compound	symmetry	case	theory	remark	result
CdV2O4	Cmcm	-	r²SCAN	not the ground state; doubtful: it relaxed to a cell whose proportions differ from the given one's by over 8%	bulk modulus 203 GPa
SrSc2S3O	Cmc21	+0.75% biaxial strain in the (001) plane	GGA-PBEsol	-	energy relative to the unstrained cell 0.745 meV/atom; mean in-plane stress, positive in tension 0.930 GPa
tetragonal TaMn<sub>2</sub>P<sub>2</sub>	I4/mmm	-	optPBE-vdW	-	energy of formation -0.40 eV per atom
monoclinic Co<sub>2</sub>Ni<sub>2</sub>AgAl<sub>5</sub>	P2/m	at 2 GPa	SevenNet-0 (machine-learned potential)	-	volume 12.6 Å³ per atom
trigonal In<sub>4</sub>NPBi<sub>2</sub>	P3m1	at 8 GPa	r²SCAN	doubtful	density of states within about 0.2 eV of the Fermi level 0.387 states/eV per atom
tetragonal MoOBr<sub>4</sub>	I4	-	HSE	-	computed band gap 1.23 eV
PbHg2S3	P3m1	-	HSE	-	mean electron mass 0.20 electron masses
orthorhombic SrY<sub>2</sub>S<sub>3</sub>	Immm	-	PET-OMat-S (machine-learned potential)	-	elastic Debye temperature 354.0 K